DFT results

surface reaction H2* + F* → HF* + H* on the Al/Ru-terminated RuAl(110) surface; harmonic transition-state theory on optB88-vdW//rev-vdW-DF2 (remark: the same calculation in rev-vdW-DF2 missed its lab check on barriers; DFT didn't follow the whole path; the saddle is mainly another motion than the bond's breaking); log10 of the forward rate constant in s⁻¹ at 200 °C, per site at unit coverages: 1.2; log10 of the forward rate constant in s⁻¹ at 300 °C, per site at unit coverages: 3.3; log10 of the forward rate constant in s⁻¹ at 400 °C, per site at unit coverages: 4.7; log10 of the reverse rate constant in s⁻¹ at 300 °C, per site at unit coverages: 10.1
the gas-phase ligand exchange RhF6 + Zn(C2H5)2 → Rh(C2H5)F5 + Zn(C2H5)F; PW6B95-D3(BJ)//ωB97X-D3(BJ) (remark: not checked against measurements); H(TS) − H(separated reactants) at 298 K, quartet path, step 1 of 2: -355.0 kJ mol⁻¹